Ga3Te2Se, sheet
functional: PET-OMat-S (machine-learned potential)
energy of mixing from GaTe and GaSe as such sheets: 8.349 meV/atom